Formula; System; Theory; Remark; σ of the initial-state O 1s CLS over atoms [eV]; Most negative initial-state O 1s XPS chemical shift from the mean binding energy [eV]; Initial-state E_B,max − ⟨E_B⟩ for the O 1s level of these atoms [eV]
amorphous In-Ga mixed oxide with a molar In-to-Ga ratio of 2:1; 108 O atoms, quenched sample no. 5, free of defects; r2SCAN; "not checked against measurements; a learned potential made the glass"; 0.37; -0.74; 0.93